Within DFT (PBE), a neutral vacant germanium site (Va_{Ge}) (next to 3 Ge and 1 Sn) in ordered Sn0.25Ge0.75 [No. 42] (supercell size: 32 atoms, chemical potential limit: Sn-rich) (remark: doubtful: it includes the strain energy of another functional's geometry) is found to have an E_form of 1.17 eV.
Within DFT (PBE), a neutral Zr vacancy in reidite (ZrSiO4) [I41/a] (24-atom cell) is found to have a calculated max. energy gap near E_F of 3.609 eV and a calculated ε(lowest unoccupied) − ε(highest occupied) of 0.000 eV. Experimentally, undoped ZrSiO4 (body-centred tetragonal, I41/amd) has a band gap of 6.5 eV (approximate).